* gas-phase dissociative electron attachment e⁻ + SiMe3(OH) → SiMe2(OH)⁻ + CH3: r2SCAN-D4//ωB97X-D3(BJ) (remark: not checked against measurements) 0 K thermochemical threshold energy 2.92 eV
* Cu (copper) [#225], diffusion of interstitial Cl, at 1 bar Cl<sub>2</sub>, assuming a dilute solution and no compound formation: r2SCAN + harmonic transition-state theory (remark: not checked against measurements; the small cell strains the interstitial, raising its energy; the small cell strains the saddle, raising its energy) base-10 logarithm of the permeability in atoms per meter per second at 100 °C -41.8, base-10 logarithm of the permeability in atoms per meter per second at 400 °C -15.2, base-10 logarithm of the permeability in atoms per meter per second at 800 °C -2.9
* solid In(C7H11N2)(Me)2 (C7H11N2 has SMILES CN(C)Cc1ccc[n-]1), hypothetical molecular crystal isostructural with its aluminum counterpart, space group P21/c, 4 formula units per primitive cell: r2SCAN-D4//rev-vdW-DF2 (remark: the same calculation in rev-vdW-DF2 missed its lab check on differences between like compounds; the real compound may be bridged, and far less volatile) electronic sublimation energy (no vibrational corrections) 97.6 kJ mol⁻¹, enthalpy of sublimation at 298 K, estimated as the static sublimation energy minus 2RT 92.6 kJ mol⁻¹, ΔE<sub>disp</sub> (D4 part of the static sublimation energy) 52.5 kJ mol⁻¹
* CaIn<sub>4</sub>Rh [#51], relaxed using the r2SCAN functional, b the shortest axis and a the longest: HSE06 + Boltzmann transport with a constant mean free path (remark: not checked against measurements) Δρ<sub>⊥</sub>/ρ<sub>0</sub> (orbital, averaged over three axes, Bλ = 100 T·nm) 1.3 %, Δρ<sub>⊥</sub>/ρ<sub>0</sub> (orbital, averaged over three axes, Bλ = 1000 T·nm) 38 %, longitudinal orbital magnetoresistance Δρ/ρ at Bℓ = 100 T nm, averaged over three axes 0.49 %, longitudinal orbital magnetoresistance Δρ/ρ at Bℓ = 1000 T nm, averaged over three axes 9.6 %
* gaseous MoCp(CO)2⁻, singlet, anion of: dicarbonyl(cyclopentadienyl)molybdenum: B2GP-PLYP-D3(BJ)//ωB97X-D3(BJ) ΔE<sub>elec</sub>(triplet − singlet) 0.39 eV
* amorphous In-Ga-Zn oxide (In:Ga:Zn = 4:1:1), O atom (bonded to 2 In and 2 Zn; 2.66 Å from the defect) at an O vacancy holding one H (charge +1; as H on metal; the missing O was bonded to 2 In, 1 Ga and 1 Zn; nearest metals Ga at 2.0 Å, Zn at 2.2 Å, In at 2.4 Å, In at 2.6 Å and In at 2.8 Å): r2SCAN (remark: such values missed their lab check; a learned potential made the glass) electric quadrupole coupling constant C_Q of the O-17 nucleus 2.97 MHz, η<sub>Q</sub> 0.70
* gaseous MoCl3(OEt)⁺, cation of: trichloro(ethoxo)molybdenum: ωB97M-V//ωB97X-D3(BJ) 2S+1 (ground state) 2
* Si-for-W substitution at the CSL interface of tetragonal WSi<sub>2</sub>(110) and TiN(111) (N-terminated), antisite coverage of 1 per 0.71 nm², lattice matching 4:9 (surface cells), θ = 0.2°, ε(TiN) = 1.2%, 0.4%: r2SCAN (remark: not checked against measurements; an idealized interface, with no sites tried inside the TiN; the antisite atom relaxes over 1 Å off that site) E<sub>seg</sub> at the most stable segregation site, relative to a substitutional site in bulk WSi<sub>2</sub> (negative if bound) -5.47 eV
* the reaction cyclo[C(CHC)CHCHCHCH]* → CHCHCHCHCCHC* on Ru(10-11): rev-vdW-DF2 (remark: not checked against measurements) energy change of the surface reaction, each species adsorbed on its own 0.11 eV
* amorphous In-Ga-Zn oxide (In:Ga:Zn = 4:2:3), Ga atom (bonded to 4 O; 3.58 Å from the defect) at an O vacancy holding two H (charge +2; as one H on metal and a hydroxyl; the missing O was bonded to 3 In; nearest metals In at 2.1 Å, In at 2.5 Å, Zn at 2.8 Å, In at 2.9 Å and Zn at 3.4 Å): r2SCAN (remark: not checked against measurements; a learned potential made the glass; without the cell's charged background, about 0.2 eV higher per unit of positive charge; with the core hole its sign may differ) Ga 1s binding energy shift in the initial-state approximation, relative to the Ga mean in the pristine film 0.15 eV, initial-state gallium 1s core-electron binding energy minus that of the same atom without the defect 0.04 eV
* PH<sub>3</sub>/Rh(211): r2SCAN+rVV10//rev-vdW-DF2 (remark: the same calculation in rev-vdW-DF2 missed its lab check; the slab's lower magnetic state isn't used) E<sub>ads</sub> (negative if bound) -1.95 eV
* conversion of Ta(NH)I<sub>5</sub>* + H* to Ta(NH)I<sub>4</sub>* + HI* on the N termination of ε-TaN(10-11): rev-vdW-DF2 (remark: this method puts whole depositions too far uphill; a pose with a barely broken bond is lower) energy change of the surface reaction, each species adsorbed on its own -1.43 eV